When NbGaC2(10-10) surface (P6_3mc, no. 186) (14.9 Å thick film) is calculated with PBE, the mean distance to the nearest neighbour is 1.999 Å, the distance between the film's outermost nuclei is 14.02 Å and the shortest distance between two atoms is 1.852 Å.
When Zn2FeNb(110) surface (P4/mmm, no. 123) (3.9 Å thick film) is calculated with PBEsol, the mean distance to the nearest neighbour is 2.492 Å, the distance between the film's outermost nuclei is 2.027 Å and the shortest distance between two atoms is 2.411 Å.
When SnNi2Sc2(100) surface (P4/mbm, no. 127) (3.6 Å thick film) is calculated with PBE, the mean distance to the nearest neighbour is 2.520 Å, the distance between the film's outermost nuclei is 2.180 Å and the shortest distance between two atoms is 2.493 Å.
We ran PBE on zinc-blende copper monochloride(110) surface (9.6 Å thick film) and found that its mean distance to the nearest neighbour is 2.292 Å, its distance between the film's outermost nuclei is 8.105 Å and its shortest distance between two atoms is 2.256 Å.
We ran PBEsol on the (11-20) surface of LiInO2 (R-3m) (6.4 Å film) and found that its mean distance to the nearest neighbour is 1.993 Å, its distance between the film's outermost nuclei is 4.639 Å and its shortest distance between two atoms is 1.897 Å.
When a (010)-oriented film of NiGe (nickel monogermanide) (t ≈ 10 Å, outermost Ni atoms replaced with Pt) is calculated with PBE, the mean distance to the nearest neighbour is 2.405 Å, the height between the outermost atoms is 8.808 Å and the distance from a replaced site to the nearest atom of the rest of the film is 2.422 Å.
We ran PBEsol on the (11-20) surface of Cd2SSe (R3m) (8.4 Å film) and found that its mean distance to the nearest neighbour is 2.509 Å, its distance between the film's outermost nuclei is 6.980 Å and its shortest distance between two atoms is 2.464 Å.
We ran PBE on the (11-20) surface of SrPbF4 (R-3m) (6.3 Å film) and found that its mean distance to the nearest neighbour is 2.471 Å, its distance between the film's outermost nuclei is 4.021 Å and its shortest distance between two atoms is 2.431 Å.
When the (10-10) surface of Ga3PAs2 (P63mc) (6.8 Å film) is calculated with PBEsol, the mean distance to the nearest neighbour is 2.365 Å, the distance between the film's outermost nuclei is 5.172 Å and the shortest distance between two atoms is 2.262 Å.
When dhcp aluminium(10-10) surface (12.4 Å thick film) is calculated with PBE, the mean distance to the nearest neighbour is 2.821 Å, the distance between the film's outermost nuclei is 11.29 Å and the shortest distance between two atoms is 2.790 Å.
We ran PBEsol on D022 niobium trialuminide(100) surface (I4/mmm, no. 139) (3.8 Å thick film) and found that its mean distance to the nearest neighbour is 2.640 Å, its distance between the film's outermost nuclei is 1.861 Å and its shortest distance between two atoms is 2.610 Å.
We ran PBE on PtTiSi2(100) surface (Pmn2_1, no. 31) (3.6 Å thick film) and found that its mean distance to the nearest neighbour is 2.404 Å, its distance between the film's outermost nuclei is 1.904 Å and its shortest distance between two atoms is 2.362 Å.
When AlIn4Sb5(100) surface (Imm2, no. 44) (6.9 Å thick film) is calculated with PBEsol, the mean distance to the nearest neighbour is 2.765 Å, the distance between the film's outermost nuclei is 5.209 Å and the shortest distance between two atoms is 2.653 Å.
When AgAu3Pd2(100) surface (C2/m, no. 12) (11.6 Å thick film) is calculated with r2SCAN, the mean distance to the nearest neighbour is 2.831 Å, the distance between the film's outermost nuclei is 9.455 Å and the shortest distance between two atoms is 2.801 Å.
When antifluorite disodium selenide(110) surface (Fm-3m, no. 225) (9.7 Å thick film) is calculated with r2SCAN, the mean distance to the nearest neighbour is 2.868 Å, the distance between the film's outermost nuclei is 7.037 Å and the shortest distance between two atoms is 2.849 Å.
When PtIrGe2(100) surface (Pmn2_1, no. 31) (3.7 Å thick film) is calculated with r2SCAN, the mean distance to the nearest neighbour is 2.466 Å, the distance between the film's outermost nuclei is 2.629 Å and the shortest distance between two atoms is 2.466 Å.
We ran PBE on sphalerite-type cadmium(II) selenide(110) surface (4.4 Å thick film) and found that its mean distance to the nearest neighbour is 2.594 Å, its distance between the film's outermost nuclei is 2.608 Å and its shortest distance between two atoms is 2.594 Å.
We ran PBEsol on B2 caesium iodide(110) surface (15.9 Å thick film) and found that its mean distance to the nearest neighbour is 3.874 Å, its distance between the film's outermost nuclei is 12.75 Å and its shortest distance between two atoms is 3.845 Å.
We ran PBEsol on a (10-10)-oriented film of CuAl (film thickness ~7 Å, {211}-oriented with respect to the parent cubic axes, Ni in place of the outermost Cu) and found that its mean distance to the nearest neighbour is 2.406 Å, its height between the outermost atoms is 5.183 Å and its distance from a replaced site to the nearest atom of the rest of the film is 2.322 Å.
When the (100) surface of CoCu (C2/m) (12.3 Å film) is calculated with PBE, the mean distance to the nearest neighbour is 2.435 Å, the distance between the film's outermost nuclei is 10.42 Å and the shortest distance between two atoms is 2.380 Å.
When Al2GaP3(11-20) surface (P3m1, no. 156) (5.8 Å thick film) is calculated with PBE, the mean distance to the nearest neighbour is 2.355 Å, the distance between the film's outermost nuclei is 4.310 Å and the shortest distance between two atoms is 2.333 Å.
We ran PBEsol on rutile titanium(IV) oxide(001) surface (7.4 Å thick film) and found that its mean distance to the nearest neighbour is 1.868 Å, its distance between the film's outermost nuclei is 5.913 Å and its shortest distance between two atoms is 1.805 Å.
When the (11-20) surface of FeCo3 (P-6m2) (7.4 Å film) is calculated with PBEsol, the mean distance to the nearest neighbour is 2.367 Å, the distance between the film's outermost nuclei is 6.142 Å and the shortest distance between two atoms is 2.346 Å.
We ran LDA on Ga2GeTe(11-20) surface (R3m, no. 160) (8.3 Å thick film) and found that its mean distance to the nearest neighbour is 2.487 Å, its distance between the film's outermost nuclei is 7.149 Å and its shortest distance between two atoms is 2.412 Å.